Q: What does DFT-r2SCAN give for In3Sc10Te3 [P-62m]?
A: The average Bader volume of Sc is 14.7 Å3, the average Bader volume of In is 37.8 Å3 and the average Bader volume of Te is 36.6 Å3.

Q: What does DFT-r2SCAN give for In5NiLa3 [P-62m]?
A: The average Bader volume of La is 24.8 Å3, the average Bader volume of Ni is 19.8 Å3 and the average Bader volume of In is 28.9 Å3.

Task: estimate the DFT-r2SCAN result for CaAu2ZnGa2 [P-3m1].
Answer: average Bader volume of Ca 14.4 Å3, average Bader volume of Au 26.5 Å3, average Bader volume of Zn 13.6 Å3 and average Bader volume of Ga 17.8 Å3

Q: What does DFT-r2SCAN give for Zn2Ru3Nb2 [C2/m]?
A: The average Bader volume of Nb is 13.1 Å3, the average Bader volume of Ru is 17.9 Å3 and the average Bader volume of Zn is 13.2 Å3.

Task: estimate the r2SCAN+rVV10 result for LuRbAs2S7 [C2].
Answer: average Bader volume of Rb 30.2 Å3, average Bader volume of Lu 13.9 Å3, average Bader volume of As 14.3 Å3 and average Bader volume of S 31.8 Å3

Q: What does r2SCAN+rVV10 give for MnZn2Te3 [P3m1]?
A: The average Bader volume of Zn is 17.0 Å3, the average Bader volume of Mn is 16.9 Å3 and the average Bader volume of Te is 41.1 Å3.

Q: What does DFT-r2SCAN give for MnAgBaSe3 [P2_1/m]?
A: The average Bader volume of Ag is 18.9 Å3, the average Bader volume of Ba is 26.9 Å3, the average Bader volume of Mn is 12.2 Å3 and the average Bader volume of Se is 30.5 Å3.

Task: estimate the r2SCAN+rVV10 result for MnCa2Te3 [Cmcm].
Answer: average Bader volume of Ca 15.1 Å3, average Bader volume of Mn 15.8 Å3 and average Bader volume of Te 45.7 Å3

Q: What does r2SCAN+rVV10 give for PdVTe4 [Cm]?
A: The average Bader volume of Pd is 17.9 Å3, the average Bader volume of V is 11.2 Å3 and the average Bader volume of Te is 31.2 Å3.

Task: estimate the DFT-r2SCAN result for LN [R3m].
Answer: average Bader volume of Li 4.0 Å3, average Bader volume of Nb 9.2 Å3 and average Bader volume of O 16.2 Å3

Task: estimate the DFT-r2SCAN result for Ir4LaSe8 [R-3m].
Answer: average Bader volume of La 21.5 Å3, average Bader volume of Ir 18.0 Å3 and average Bader volume of Se 26.7 Å3

Q: What does r2SCAN+rVV10 give for C28H28O2P2 [P-1]?
A: The average Bader volume of C is 11.3 Å3, the average Bader volume of H is 6.4 Å3, the average Bader volume of P is 5.0 Å3 and the average Bader volume of O is 20.3 Å3.

Task: estimate the r2SCAN+rVV10 result for CrCoSe4 [P2/m].
Answer: average Bader volume of Co 10.2 Å3, average Bader volume of Cr 10.1 Å3 and average Bader volume of Se 23.5 Å3

Q: What does r2SCAN+rVV10 give for Bi2La4PS [Imma]?
A: The average Bader volume of La is 23.9 Å3, the average Bader volume of Bi is 44.0 Å3, the average Bader volume of P is 34.1 Å3 and the average Bader volume of S is 31.1 Å3.

Q: What does r2SCAN+U give for potassium lead hexanitronickelate(II) [Fm-3]?
A: The average Bader volume of K is 20.8 Å3, the average Bader volume of Pb is 19.9 Å3, the average Bader volume of Ni is 9.1 Å3, the average Bader volume of N is 7.8 Å3 and the average Bader volume of O is 14.8 Å3.

Task: estimate the DFT-r2SCAN result for GaPtNb2 [Pmmm].
Answer: average Bader volume of Nb 14.5 Å3, average Bader volume of Pt 20.6 Å3 and average Bader volume of Ga 15.4 Å3